{"formula": "Ba2BiSbO6", "sg": "C2/m, no. 12", "case": "N substitutional on O, crystallographic position 8j, x/a = 0.03, y/b = 0.27, z/c = 0.3", "xc": "DD-RSH-CAM", "(+1/0) level relative to the valence band maximum [eV]": 0.55, "(+1/0) level's depth below the conduction band minimum [eV]": 2.93, "(0/-1) level relative to the valence band maximum [eV]": 1.13, "(0/-1) level's depth below the conduction band minimum [eV]": 2.35}
{"formula": "In3AlP4", "sg": "P-43m", "case": "In vacancy", "xc": "r²SCAN with HSE06 band edges", "(+3/+1) level relative to the valence band maximum [eV]": 0.39, "(+3/+1) level's depth below the conduction band minimum [eV]": 1.61, "(+1/-2) level relative to the valence band maximum [eV]": 1.19, "(+1/-2) level's depth below the conduction band minimum [eV]": 0.82, "(-2/-3) level relative to the valence band maximum [eV]": 1.24, "(-2/-3) level's depth below the conduction band minimum [eV]": 0.76}